CpH adsorbed on N-terminated ε-TaN(10-11) by rev-vdW-DF2 => shortest bond from adsorbate C to surface Ta 2.17 Å, shortest bond from adsorbate H to surface Ta 2.22 Å, longest C-C bond length within the adsorbate 1.53 Å